Calculated properties

Formula & Symmetry & Case & Functional & Theoretical energy band gap [eV] \\
\hline
AlInSi2S6 & Cm & +2.4% uniaxial strain along [100] & rVV10 & 1.20 \\
Ag$_2$Ba$_4$CCo$_2$N & I4/mmm & - & DFT (LDA) & 0.00 \\